Calculated properties

CaRhP in I4_1md, #109; r²SCAN; states at the Fermi level: 0.50 per eV per atom
YCoC in P4/mmm, #123; r²SCAN; formation energy: -0.3 eV per atom